Simulation summary

- substitutional O on the site of a threefold N with two Si and one Ga neighbours, near the Si$_3$N$_4$/polar GaN interface, 1.4 Å into amorphous Si$_3$N$_4$ from interface 1 (Ga face, (0001), of GaN): hybrid DFT (HSE06) (remark: one site in one model; shallow levels aren't counted; the defect moves or rebonds away from this site; the carrier is trapped on other atoms nearby) stable defect charge at E$_F$ − E$_V$ = 0, with E$_V$ that of GaN 1 e, charge state with the lowest formation energy for E$_F$ at the CBM of GaN 0.00 e